Calculated properties

Crystal; Space group; System; Method; Remark; Result
Ti3W3CN5; P3m1; -; PET-OMat-S (machine-learned potential); without LO-TO splitting; ω_max(Γ) 704 1/cm
PdIn2Br4Cl2; I4/mmm; -; SevenNet-0 (machine-learned potential); -; V/N 30 Å³ per atom
ordered GaSe0.75S0.25; P63mc; at 6 GPa; AK13; -; hole effective mass (harmonic mean over directions) 0.389 m_0
V5RhSi2; P-4m2; -; r²SCAN; -; V/N 13 Å³ per atom
SrHfPb2O6; F-43m; constrained to the CaHfPb2O6 lattice; HSE; -; "mean NN distance 2.220 Å; average distance from the Sr site to its 12 nearest neighbors 2.928 Å"
HfTe; P4/nmm; biaxially strained by +3.6% in the (001) plane, cell otherwise fixed; r2SCAN+D3(BJ); -; "electronic DOS in a window of about ±0.2 eV centered on the Fermi energy 0.587 states/eV per atom; strain-induced change in total energy 45.29 meV atom⁻¹; ⟨σ_∥⟩ (tension positive) 7.543 GPa"
lithium metaaluminate; P63/mmc; -; GLLB-SC; -; computed smallest valence-to-conduction band gap at the same k-point 7.551 eV
RbKP6; P4/mcc; -; r²SCAN; -; V/N 32 Å³ per atom
K2CdSnBr6; R3; -; GGA-PBEsol; -; V/N 33 Å³ per atom
Ta3V7FeAl; P3m1; constrained to the Ta3Mn7FeAl lattice; r²SCAN; -; "mean NN distance 2.508 Å; mean first-shell distance at the V site 2.558 Å"
Ta5S8; C2/m; at 6 GPa; r2SCAN+D3(BJ); -; V/N 17 Å³ per atom
CoAl6Ge2; P-62m; ordered P-62m structure with 42% unlike-atom pairs; LAK; doubtful: it includes the strain energy of another functional's geometry; configurational energy relative to the ordered P-62m structure containing 50% unlike pairs 165.0 meV atom⁻¹
ordered Ba0.5Sr0.5SnSe2; P2/m; -; optB88-vdW; doubtful; hole effective mass (harmonic mean over directions) 0.301 m_0
SrBaSb; I4/mmm; -; DFT-LDA; -; computed band-gap energy 0.0 eV
C12H12Cl12; P-1; -; HSE; doubtful; electron effective mass m* 2.38 m_0
ordered Ti0.25Zr0.75S0.25Se1.75; P3m1; +1.2% equibiaxial strain in (0001); HSE06+D3; -; "computed smallest valence-to-conduction band gap at the same k-point 0.968 eV; strain-induced change in total energy 3.101 meV atom⁻¹; ⟨σ_∥⟩ (tension positive) 1.637 GPa"